{"formula": "Ta(CO)(a) → Ta(a) + CO(a) on the Al3Ta(110) surface terminated by Al", "xc": "rev-vdW-DF2", "transition-state Ta–C bond length for the bond being broken [angstrom]": 3.27, "magnitude of the imaginary frequency at the transition state in the rigid-slab approximation [cm⁻¹]": 86, "total net Bader charge of the adsorbed species in the TS geometry [e]": -1.13, "E_ZPE(TS) − E_ZPE(IS) [eV]": -0.04}